Simulation summary

Q: What does HSE06+D3 give for C8H12N4 (#2) (+2.4% uniaxial strain along [001]) (remark: doubtful)?
A: The reciprocal of the direction-averaged inverse hole effective mass is 8.423 mₑ.

Task: estimate the HSE06 result for AuPt4CrP (#123) (on the lattice of CrPt4CoP).
Answer: magnetic moment 0.6 μ_B/atom

Task: estimate the PET-OMat-S (machine-learned potential) result for Ir2CoPdSi2 (P3m1) (-2% biaxial strain in the (0001) plane).
Answer: strain energy 12.22 meV/atom and average of the two in-plane principal stresses (tension taken as positive) -7.312 GPa

Task: estimate the HSE06 result for SrGaTaO5 (C2/c) (+0.75% uniaxial strain along [010]).
Answer: first-shell Ga bond distance (max.) 1.848 Å and strain averaged over the two transverse directions -0.224 %

Task: estimate the SCAN result for InSiP (R3m).
Answer: reciprocal of the direction-averaged inverse hole effective mass 0.243 mₑ

Q: What does PET-OMat-S (machine-learned potential) give for GaPtLaSi (#63)?
A: The B0 is 95 GPa.

Q: What does PBEsol give for Cd5FeZr6 (#71)?
A: The electronic density of states near the Fermi level (within about 0.4 eV) is 0.795 states/eV per atom.

Task: estimate the PBEsol result for GaLiS2 (#122).
Answer: strong-absorption onset (α = 10 μm⁻¹) 3.583 eV, 589 nm reflectivity 18.69 %, index of refraction at 589 nm 2.523, extinction coefficient at 589 nm 0.000, index of refraction at 193 nm 2.277 and extinction coefficient at 193 nm 1.724

Q: What does GW (G0W0 from r²SCAN) give for Y2Sc3GaN6 (Pm)?
A: The calculated minimum direct band gap is 1.129 eV.

Q: What does LDA give for ZnCd2S2Te (#156)?
A: The stiffness matrix element C44 is 15.26 GPa, the νH is 0.380, the longitudinal sound velocity vl (polycrystalline) is 4.135 km s⁻¹, the transverse elastic wave velocity in the polycrystal is 1.820 km s⁻¹ and the elastic Debye temperature θD is 210.5 K.

Task: estimate the PBEsol result for Hg3Cd2S2Se3 (#8) (-3.6% biaxial strain in the (100) plane, other dimensions held).
Answer: strain energy 29.88 meV/atom and average of the two in-plane principal stresses (tension taken as positive) -5.068 GPa

Q: What does MACE-MPA-0 (machine-learned potential) give for CrScNa2O4 (#10)?
A: The cell volume per atom is 11 Å³ per atom.